HSE06 on r2SCAN geometries gives an O atom (bonded to 1 In, 2 Ga and 1 Zn; 2.65 Å from the defect) at an O vacancy holding two H (charge +2; as one H on metal and a hydroxyl; the missing O was bonded to 2 Ga and 1 Zn; nearest metals Ga at 2.0 Å, Zn at 2.1 Å, Ga at 2.5 Å, Ga at 3.1 Å and In at 3.4 Å) in InGaZnO<sub>4</sub> in the amorphous state (remark: such values missed their lab check; a learned potential made the glass) an electric quadrupole coupling constant C_Q of the O-17 nucleus of 3.35 MHz.